Computed values

Formula, Symmetry, Functional, Result
LaScSiS, Cmcm, r²SCAN, "surface energy γ of the lowest-energy face in its most stable termination 0.53 J/m²; Φ (lowest-energy face, lowest-energy termination) 2.09 eV"
Bi1 O1 Sc2, #129, r²SCAN, "surface energy γ of the lowest-energy face in its most stable termination 0.53 J/m²; Φ (lowest-energy face, lowest-energy termination) 3.23 eV"
Au9 Ca2 Mg3, #21, r²SCAN, "surface energy γ of the lowest-energy face in its most stable termination 0.76 J/m²; Φ (lowest-energy face, lowest-energy termination) 4.49 eV"
BaLa5AlSnO2, P4/mmm, r2SCAN+rVV10, "surface energy γ of the lowest-energy face in its most stable termination 0.38 J/m²; Φ (lowest-energy face, lowest-energy termination) 2.00 eV"
LaNb7Cr16, P-43m, r²SCAN, "surface energy γ of the lowest-energy face in its most stable termination 1.08 J/m²; Φ (lowest-energy face, lowest-energy termination) 2.29 eV"
Ba1 Cu6 La9 N12 Sr2, #38, r²SCAN, "surface energy γ of the lowest-energy face in its most stable termination 0.52 J/m²; Φ (lowest-energy face, lowest-energy termination) 1.46 eV"
BaSc2OsGe, P4/nmm, r²SCAN, "surface energy γ of the lowest-energy face in its most stable termination 0.26 J/m²; Φ (lowest-energy face, lowest-energy termination) 1.79 eV"
CsSc8Al2N3Te2, P4/mmm, r²SCAN, "surface energy γ of the lowest-energy face in its most stable termination 0.25 J/m²; Φ (lowest-energy face, lowest-energy termination) 0.79 eV"
N12 Sc11 Th1, #12, r²SCAN, "surface energy γ of the lowest-energy face in its most stable termination 0.87 J/m²; Φ (lowest-energy face, lowest-energy termination) 1.61 eV"
Ba1 Co2 Ge2, #139, r²SCAN, surface energy γ of the lowest-energy face in its most stable termination 0.59 J/m²
Sc2Ti6N7, Fm-3m, r²SCAN, surface energy γ of the lowest-energy face in its most stable termination 1.53 J/m²
Ca2 N9 Sr1 Zr6, #12, r²SCAN, "surface energy γ of the lowest-energy face in its most stable termination 1.00 J/m²; Φ (lowest-energy face, lowest-energy termination) 1.59 eV"
As2 K1 Sc3 Te2, #166, r²SCAN, surface energy γ of the lowest-energy face in its most stable termination 0.52 J/m²
Ba2 In1 Pt2, #15, r²SCAN, "surface energy γ of the lowest-energy face in its most stable termination 0.51 J/m²; Φ (lowest-energy face, lowest-energy termination) 2.34 eV"
Ba1 Hf1 N3 Pa1 Si1, #63, r2SCAN+rVV10, surface energy γ of the lowest-energy face in its most stable termination 0.64 J/m²
Ba1 La3 Sb2 Te2, #123, r2SCAN+rVV10, "surface energy γ of the lowest-energy face in its most stable termination 0.42 J/m²; Φ (lowest-energy face, lowest-energy termination) 2.48 eV"
Ac1 Ba4 In2 O10 Sn1, #123, r²SCAN, "surface energy γ of the lowest-energy face in its most stable termination 0.59 J/m²; Φ (lowest-energy face, lowest-energy termination) 1.42 eV"
Ba2 N1 Nb4 O6, #139, r²SCAN, "surface energy γ of the lowest-energy face in its most stable termination 0.56 J/m²; Φ (lowest-energy face, lowest-energy termination) 1.20 eV"
Ba1 S3 Sb6 Sc6 Sr2 Zr6, #71, r²SCAN, "surface energy γ of the lowest-energy face in its most stable termination 0.44 J/m²; Φ (lowest-energy face, lowest-energy termination) 1.20 eV"
As2 La4 Rb1 Te3, #160, r²SCAN, surface energy γ of the lowest-energy face in its most stable termination 0.72 J/m²
Ba2Sc6Te9, P-62m, r²SCAN, surface energy γ of the lowest-energy face in its most stable termination 0.41 J/m²
Cs1 Ge3 Rh4, #123, r2SCAN+rVV10, "surface energy γ of the lowest-energy face in its most stable termination 0.12 J/m²; Φ (lowest-energy face, lowest-energy termination) 2.17 eV"
C1 F1 Sc2, #141, r²SCAN, "surface energy γ of the lowest-energy face in its most stable termination 0.71 J/m²; Φ (lowest-energy face, lowest-energy termination) 2.62 eV"
β′-MoO3, P21/c, r2SCAN+rVV10, surface energy γ of the lowest-energy face in its most stable termination 0.46 J/m²